compound & system & functional & remark & result \\
\hline
amorphous-phase MgSiO₃ & reaction Si-O + H2 → Si-H + H-O of one molecule with one Si-O bond, at one 1.65 Å bond picked for a low transition state, with the attacked Si bonded to 4 O, and the leaving O to 1 Si and 2 Mg at angles of 93° and 113° to the bond & r2SCAN+rVV10 & this method missed its lab check on reaction energies; a learned potential made the glass; other bonds change too; the search is unsure in glasses with a metal & G(products) − G(reactants) at 25 °C with each gas at 1 bar 1.62 eV; G(products) − G(reactants) at 400 °C with each gas at 1 bar 2.09 eV; G(products) − G(reactants) at 900 °C with each gas at 1 bar 2.70 eV \\
a 4-atom Co cluster on bare rutile TiO2(110) & lowest form found, unreacted with the surface & rev-vdW-DF2 & the same calculation in r2SCAN+rVV10 missed its lab check; an atom lies within the surface; includes the cost of raising sunken adatoms to the surface; another search's cluster is lower in this method; depends on the slab's thickness & energy gain per atom on clustering of isolated adatoms (positive if clustering is favorable) 0.08 eV \\
the reaction SiH3N(CH3)2* → SiH2N(CH3)2* + H* on Ni-terminated δ-Ni2Si(100) (axes b < a < c) precovered with 2.9 CH2CHCH2 per nm² & 1.05 nm² cell & RPBE//rev-vdW-DF2 & the layer rearranges into a higher form than its reference, and a lower one may exist & apparent activation energy relative to the gas-phase reactant 0.00 eV; ETS(covered) − ETS(clean), both relative to the gas phase 1.08 eV \\
pristine (001) facet of monoclinic-phase ZrO₂ & ordered monolayer of the amine C8H19N (R-NH2 → RNH2*, R = octyl), 3.73 molecules per nm², 1 per cell & optB88-vdW on rev-vdW-DF2 geometries & not checked against measurements; the surface may rebuild to a lower form & reaction energy per molecule relative to the uncoated surface and gas-phase molecules (negative = favorable) -2.35 eV \\